A neutral Al monovacancy (site 1 of 3) in ordered Ga0.5Al1.5O3 (space group R3) (40-atom host supercell) was studied in GGA-PBE, where its net spin moment of the cell equals 3 μB and its largest spin moment on one atom equals 0.460 μB. Within GGA-PBEsol, substitutional Bi on the Mg site in ordered Mg0.5Cd0.5Te (space group P-4m2) (substitution level 1/8) (remark: doubtful) is found to have a net spin moment of the cell of 0.913 μB. Within GGA-PBEsol, O substituting for N in rock-salt TiN (space group Fm-3m) (1 in 16) is found to have a substitution energy of -1.57 eV. Within GGA-PBEsol, a neutral Cu interstitial in Pb3S2Se (space group I4/mmm) (30-atom cell) is found to have a calculated widest gap near the Fermi level of 0.331 eV and a calculated gap between filled and empty levels of 0.000 eV.